| formula | system | theory | remark | net Mo gain per ALD cycle at a substrate temperature of 100 °C [atoms/nm²] | net Si gain per ALD cycle at a substrate temperature of 100 °C [atoms/nm²] |
|---|---|---|---|---|---|
| thermal ALD of MoSi₂ on Mo/Si-terminated tetragonal MoSi₂(110) from MoO₂Cl₂, then SiH₃CH₃ | doses: 10 Pa for 2 s then 100 Pa for 10 s, with 5 s purges | a mean-field microkinetic model on RPBE//rev-vdW-DF2 (worse than guessing on published processes) | this model missed its lab check; saturation is unsure, as dense layers rebuild the surface; no growth of MoSi2, with solid SiO2 favoured; that may be false, as this functional puts deposition too far uphill | 0.00 | 0.00 |